First-principles data

r2SCAN meta-GGA run on Mn occupying Al sites at the coincidence-lattice interface of Al₃Sc(111) against N-terminated TaN(0001) (WC structure), Γ = 1/0.87 atoms/nm², 1:4 interface supercell, twisted by 0°, TaN lattice strained -1.6% and -1.6% (remark: not checked against measurements; an idealized interface, with no sites tried inside the TaN; the conductor would break within itself first; the fracture surfaces are metastable) finished: segregation energy at the TaN fracture surface relative to substitutional solute in bulk Al₃Sc (negative if favourable) = -0.85 eV